Simulation summary

r2SCAN gives Zn<sub>2</sub>Zr<sub>7</sub>HfMg<sub>2</sub> (#107) a compression modulus of 81 GPa.
SCAN+rVV10 predicts that InTi<sub>2</sub>LaC (#123) (on the lattice of LaTi2AlC) has a magnetization M of 0.3 Bohr magnetons per atom.
HSE06+D3(BJ) predicts that Al<sub>2</sub>InTe<sub>3</sub> (#12) has a computed E<sub>g</sub>^dir of 2.026 eV.
BEEF-vdW predicts that TiCoGe (P-62m) (+2.4% biaxial strain in the (0001) plane) has an average volume per atom of 14 Å3/atom.
CHGNet 0.3.0 (machine-learned potential) predicts that SnPb<sub>3</sub>Se<sub>4</sub> (#166) (-3% biaxial strain in the (0001) plane) has a strain energy of 2.861 meV per atom and an average in-plane normal stress (+ tensile, − compressive) of -0.491 GPa.
WC predicts that HfSn3O8 (P-4m2) has a computed bandgap energy of 2.2 eV.
r2SCAN predicts that Zn<sub>3</sub>Pt<sub>2</sub>La (#191) has a phonon-limited basal-plane resistivity at 300 K of 25.96 μΩ cm, a ρ<sub>ph</sub>(300 K) along c of 6.356 μΩ cm, a λ of 0.402 and an electronic mean free path ℓ at 300 K of 9.148 nm.
HSE06 predicts that NiK<sub>2</sub>Sr<sub>2</sub>O<sub>2</sub>Se<sub>2</sub> (#139) (remark: doubtful) has a computed bandgap energy of 1.3 eV.
PET-OMat-S (machine-learned potential) gives AlMn<sub>2</sub>Mo (#225) a formation energy per atom of -0.2 eV per atom.
PET-MAD-S 1.6 (machine-learned potential) predicts that Hg<sub>4</sub>Se<sub>3</sub>Te (#160) (+2.4% biaxial strain in the (11-20) plane, other dimensions held) has a strain energy of 10.57 meV per atom and an average in-plane normal stress (+ tensile, − compressive) of 2.138 GPa.
HSE06+D3(BJ) predicts that HgLiBr<sub>3</sub> (#12) (-0.5% biaxial strain in the (001) plane) has a computed bandgap energy of 3.0 eV.
r2SCAN predicts that LaYGaAl (F-43m) has an average volume per atom of 25 Å3/atom.
PBEsol gives Li2SiSSe2 (Imm2) a softest optical mode frequency at q = 0 (negative if unstable) of 38.57 1/cm.
r2SCAN gives Si<sub>3</sub>As<sub>4</sub> (#215) a formation energy per atom of -0.1 eV per atom.
LDA gives CdAl4P4Te (R3m) (remark: doubtful: it includes the strain energy of another functional's geometry) a formation energy per atom of -0.5 eV per atom.
r2SCAN predicts that ZnTa3B8 (P6/mmm) has an average volume per atom of 9 Å3/atom.